Computed values

DFT-HSE06 predicts that SrYAgSeS2 (space group Cmcm) has a high-frequency relative permittivity of 5.66, a real part of the refractive index of 2.38, a birefringence δ of 0.143, a below-gap reflectance of 0.167 and a clamped-ion polarisability of 21.3 Å³ per formula unit.

r2SCAN and r2SCAN+rVV10 predicts that Ba2Bi2O2Te3 (space group C2/m) has a high-frequency relative permittivity of 10.4, an ε_ion of 26.4, a real part of the refractive index of 3.23, a birefringence δ of 1.426, a below-gap reflectance of 0.278 and a clamped-ion polarisability of 48.9 Å³ per formula unit.

DFT-r2SCAN predicts that GaO (space group Imm2) has a high-frequency relative permittivity of 4.10, an ε_ion of 3.51, a real part of the refractive index of 2.03, a birefringence δ of 0.260, a below-gap reflectance of 0.115 and a clamped-ion polarisability of 3.71 Å³ per formula unit.

r2SCAN+U and HSE06 gives ZnMo2O4 (space group Fd-3m) a high-frequency relative permittivity of 5.52, an ε_ion of 4.71, a real part of the refractive index of 2.35, a birefringence δ of 0.000, a below-gap reflectance of 0.162 and a clamped-ion polarisability of 12.1 Å³ per formula unit.

DFT-HSE06 predicts that CdZnSe2 (space group R3m) has a high-frequency relative permittivity of 6.13, a real part of the refractive index of 2.48, a birefringence δ of 0.021, a below-gap reflectance of 0.180 and a clamped-ion polarisability of 15.2 Å³ per formula unit.

r2SCAN and r2SCAN+rVV10 predicts that Cs3OCl (space group Pnma) has a high-frequency relative permittivity of 3.21, an ε_ion of 6.01, a real part of the refractive index of 1.79, a birefringence δ of 0.033, a below-gap reflectance of 0.081 and a clamped-ion polarisability of 16.9 Å³ per formula unit.

DFT-r2SCAN predicts that Ca2BiSbO6 (space group R-3) has a high-frequency relative permittivity of 4.51, an ε_ion of 18.6, a real part of the refractive index of 2.12, a birefringence δ of 0.103, a below-gap reflectance of 0.129 and a clamped-ion polarisability of 18.1 Å³ per formula unit.

r2SCAN and r2SCAN+rVV10 predicts that spinel Y2CdS4 (space group Fd-3m) has a high-frequency relative permittivity of 5.54, an ε_ion of 7.21, a real part of the refractive index of 2.35, a birefringence δ of 0.000, a below-gap reflectance of 0.163 and a clamped-ion polarisability of 25.3 Å³ per formula unit.